First-principles data

Q: What does DFT-r2SCAN give for Co$_{7}$Ge(001) in Pmm2, #25?
A: The surface energy is 1.9 J/m².

Task: estimate the DFT-r2SCAN result for Ti$_{5}$Ru(110) in P4/mmm, #123.
Answer: surface energy 1.9 J/m²

Q: What does DFT-r2SCAN give for Co2Si-type Sr$_{2}$Ge(100)?
A: The surface energy is 0.6 J/m².

Task: estimate the DFT-r2SCAN result for the (010) surface of HoY7O12 in I212121.
Answer: surface energy 2.4 J/m²